HNEt2 adsorbed on α-quartz SiO2(0001) with 9.7 geminal silanols per nm², coverage 0.70 per nm², reacted: C4H12N (with H from the surface, unbound) / r²SCAN+rVV10 (remark: this method missed its lab check; other products may be lower) / reactive adsorption energy E_ads vs. gas-phase adsorbate (more negative = stronger binding) -0.98 eV
atomic F adsorbed on GaN(0001), with H on three in four of the top Ga atoms, coverage 0.95 per nm², reacted: on 1 Ga, H2 came loose from the slab, and in the surface 2 Ga-H bonds opened and 1 H-H bond formed / HSE06-D3//r²SCAN+rVV10 (remark: not checked against measurements; the slab has an unscreened polarization field; other products may be lower) / reactive adsorption energy E_ads vs. gas-phase adsorbate (more negative = stronger binding) -3.23 eV
Co(CO)3(NO) adsorption on OH- and H-covered Si(100)-2×1, one OH and one H per dimer, all OH on the same side of the row, coverage 0.85 per nm², reacted: CoC3HNO4 (with H from the surface, on Si) / HSE06-D3//r²SCAN+rVV10 (remark: not checked against measurements; other products may be lower) / reactive adsorption energy E_ads vs. gas-phase adsorbate (more negative = stronger binding) -2.18 eV
Hf(OtBu)4 adsorbed on W(110), with half a layer of O in threefold hollows (2×1), coverage 0.59 per nm², reacted: split into HfC12H27O3 (on O) and C4H9O (on W), 1 Hf-O bond opened / rev-vdW-DF2 (remark: not checked against measurements; other products may be lower) / reactive adsorption energy E_ads vs. gas-phase adsorbate (more negative = stronger binding) -1.60 eV
Hf(MeCp)2Me(OMe) adsorbed on bare Cu2O(111), coverage 0.81 per nm², reacted: split into HfC13H17O (on O) and CH3 (on Cu), 1 Hf-C bond opened / HSE06-D3//r²SCAN+rVV10 (remark: not checked against measurements; other products may be lower) / reactive adsorption energy E_ads vs. gas-phase adsorbate (more negative = stronger binding) -3.10 eV
SiMe3F adsorbed on bare Mo(110), coverage 0.89 per nm², reacted: split into SiC2H6F (on Mo) and CH3 (on Mo), 1 Si-C bond opened / rev-vdW-DF2 (remark: the same calculation in r2SCAN+rVV10 missed its lab check; other products may be lower) / reactive adsorption energy E_ads vs. gas-phase adsorbate (more negative = stronger binding) -1.17 eV
MoCl5 on clean monoclinic HfO2(-111), coverage 0.76 per nm², reacted: split into MoCl4 (on Hf and O) and Cl (on Hf), 1 Mo-Cl bond opened / rev-vdW-DF2//r²SCAN+rVV10 (remark: not checked against measurements; other products may be lower) / reactive adsorption energy E_ads vs. gas-phase adsorbate (more negative = stronger binding) -4.08 eV
Si2H6 adsorbate on a bare α-Al2O3(0001) slab, coverage 0.73 per nm², reacted: split into Si2H5 (on O) and H (on Al), 1 Si-H bond opened / rev-vdW-DF2//r²SCAN+rVV10 (remark: not checked against measurements; other products may be lower) / reactive adsorption energy E_ads vs. gas-phase adsorbate (more negative = stronger binding) -1.31 eV
acetic acid adsorbed on fluorinated bixbyite Y2O3(111), with 3.1 bridging F per nm², coverage 0.52 per nm², reacted: split into C2H3O2 (on Y) and H (on O), 1 O-H bond opened / ωB97M-V//r²SCAN+rVV10 (remark: not checked against measurements; other products may be lower) / reactive adsorption energy E_ads vs. gas-phase adsorbate (more negative = stronger binding) -2.79 eV
CoCp(CO)2 adsorbed on Ir(111), with a quarter layer of O in fcc hollows (2×2), coverage 0.98 per nm², reacted: split into CoC6H5O (on Ir) and CO (on Ir), 1 Co-C bond opened / rev-vdW-DF2 (remark: not checked against measurements; other products may be lower) / reactive adsorption energy E_ads vs. gas-phase adsorbate (more negative = stronger binding) -2.87 eV
InMe3 adsorbed on bare β-Si3N4(0001), coverage 0.67 per nm², reacted: split into In (on N) and 3 × CH3 (on Si), 3 In-C bonds opened / ωB97M-V//r²SCAN+rVV10 (remark: not checked against measurements; the surface is metastable, as it has a lower form; other products may be lower) / reactive adsorption energy E_ads vs. gas-phase adsorbate (more negative = stronger binding) -7.44 eV
COS on H-covered Ru(0001) (θ_H = 1 ML, fcc hollows), coverage 0.99 per nm², reacted: CHSO (with H from the surface, on Ru) / r²SCAN+rVV10 (remark: not checked against measurements; other products may be lower) / reactive adsorption energy E_ads vs. gas-phase adsorbate (more negative = stronger binding) -0.78 eV
adsorbed HCl on hydroxylated bixbyite-type In2O3(111), 3.4 bridging OH/nm², coverage 0.56 per nm², reacted: split into Cl (on In) and H (on O), 1 Cl-H bond opened / RPBE-D3//r²SCAN+rVV10 (remark: not checked against measurements; other products may be lower) / reactive adsorption energy E_ads vs. gas-phase adsorbate (more negative = stronger binding) -1.63 eV
trimethyl(pyrrolidino)silane adsorbed on TiN(111), with a full layer of O in the places of the next N, and H on one O in three, coverage 1.08 per nm², reacted: SiC7H18N (with H from the surface, unbound) / vdW-DF2 (remark: not checked against measurements; an idealized termination; other products may be lower) / reactive adsorption energy E_ads vs. gas-phase adsorbate (more negative = stronger binding) -1.25 eV
SiH2I2/fluorinated w-ZnO(10-10) (11.9 F nm⁻²), coverage 0.75 per nm², reacted: split into SiH2FI (with F from the surface, unbound) and I (on Zn), 1 I-Si bond opened / RPBE-D3//r²SCAN+rVV10 (remark: not checked against measurements; the surface is metastable, as it has a lower form; other products may be lower) / reactive adsorption energy E_ads vs. gas-phase adsorbate (more negative = stronger binding) -1.56 eV
H2Se/Rh(111), clean surface, coverage 1.01 per nm², reacted: split into Se (on Rh) and 2 × H (on Rh), 2 Se-H bonds opened / r²SCAN+rVV10 (remark: this method missed its lab check; other products may be lower) / reactive adsorption energy E_ads vs. gas-phase adsorbate (more negative = stronger binding) -4.06 eV
Si2H6 on clean Ta-terminated θ-TaN(0001), coverage 1.12 per nm², reacted: split into 2 × SiH3 (on Ta), 1 Si-Si bond opened / rev-vdW-DF2 (remark: the same calculation in r2SCAN+rVV10 missed its lab check; the surface is metastable, as it has a lower form; other products may be lower) / reactive adsorption energy E_ads vs. gas-phase adsorbate (more negative = stronger binding) -5.33 eV
clean Si0.5Ge0.5(100)-p(2×2) with buckled dimers and adsorbed SiCl4, coverage 0.82 per nm², reacted: split into SiCl3 (on Ge) and Cl (on Si), 1 Si-Cl bond opened / rev-vdW-DF2//r²SCAN+rVV10 (remark: the same calculation in r2SCAN+rVV10 missed its lab check; one random arrangement of the alloy; other products may be lower) / reactive adsorption energy E_ads vs. gas-phase adsorbate (more negative = stronger binding) -1.97 eV
AlN(0001) with OH on three of every four top Al atoms and H2O on the fourth, with adsorbed HF, coverage 1.00 per nm², reacted: split into F (unbound) and H (on O), 1 F-H bond opened / RPBE-D3//r²SCAN+rVV10 (remark: not checked against measurements; the slab has an unscreened polarization field; the surface is metastable, as it has a lower form; other products may be lower) / reactive adsorption energy E_ads vs. gas-phase adsorbate (more negative = stronger binding) -0.74 eV
SOCl2 adsorbed on bare Co(0001), coverage 1.19 per nm², reacted: split into S (on Co), O (on Co) and 2 × Cl (on Co), 1 S-O and 2 S-Cl bonds opened / r²SCAN+rVV10 (remark: this method missed its lab check) / reactive adsorption energy E_ads vs. gas-phase adsorbate (more negative = stronger binding) -7.91 eV
Me2S2 adsorbed on bare Cu(111), coverage 1.14 per nm², reacted: split into 2 × CH3S (on Cu), 1 S-S bond opened / r²SCAN+rVV10 (remark: this method missed its lab check; other products may be lower) / reactive adsorption energy E_ads vs. gas-phase adsorbate (more negative = stronger binding) -2.72 eV
H2S/RuAl(110) adsorption system with a bare substrate, coverage 1.00 per nm², reacted: split into S (on Al and Ru) and 2 × H (on Ru), 2 S-H bonds opened / vdW-DF2 (remark: the same calculation in r2SCAN+rVV10 missed its lab check; other products may be lower) / reactive adsorption energy E_ads vs. gas-phase adsorbate (more negative = stronger binding) -2.44 eV
BuSH adsorbed on bare β-Mo2N(001), coverage 0.69 per nm², reacted: split into C4H9S (on Mo) and H (on Mo), 1 S-H bond opened / rev-vdW-DF2 (remark: the same calculation in r2SCAN+rVV10 missed its lab check; the surface is metastable, as it has a lower form; other products may be lower) / reactive adsorption energy E_ads vs. gas-phase adsorbate (more negative = stronger binding) -2.96 eV
HfCp2Cl2 adsorbed on bare monoclinic WO3(001), coverage 0.92 per nm², reacted: split into HfC10H10Cl (on O and W) and Cl (on W), 1 Hf-Cl bond opened / ωB97M-V//r²SCAN+rVV10 (remark: not checked against measurements; other products may be lower) / reactive adsorption energy E_ads vs. gas-phase adsorbate (more negative = stronger binding) -1.61 eV